Computed values

[GFN1-xTB (tight binding)] monoclinic Al₈As₇Sb (Pm), biaxially strained by +1% in the (001) plane: E_strained − E_unstrained = 1.278 meV atom⁻¹, average in-plane stress (σ_xx + σ_yy)/2 (tensile > 0) = 0.912 GPa
[DFT (PBEsol)] tetragonal Mn₃Cu₃HgAl₅ (P4mm): magnetization M = 0.55 Bohr magnetons per atom
[HSE06 hybrid DFT] SbInSe₂Te, 2D sheet: calculated electronic band gap = 0.00 eV
[PET-OMat-S (machine-learned potential)] Cs2TlBiBr6 (Fm-3m), +0.75% biaxial strain in the (001) plane: E_strained − E_unstrained = 0.513 meV atom⁻¹, average in-plane stress (σ_xx + σ_yy)/2 (tensile > 0) = 0.242 GPa
[rVV10] tetragonal Li₂PbSn (P4/mmm) (remark: doubtful: it includes the strain energy of another functional's geometry): formation enthalpy = -0.29 eV/atom
[DFT (PBEsol)] cubic Au₃Ga (Pm-3m): mean atomic volume = 16.7 Å^3/atom
[HSE06 hybrid DFT] CrOCl, sheet: calculated electronic band gap = 3.43 eV
[PBE0@PBE] β-Si₃N₄ (P6₃/m): calculated electronic band gap = 6.49 eV; vs lab value: Si3N4 (amorphous): band gap 5.0 eV (approximate value)